First-principles data

1. AlFeMn (space group P4/nmm, No. 129), (101) facet, 10.7-Å-thick slab: DFT (PBEsol) calculated band-gap energy 0.00 eV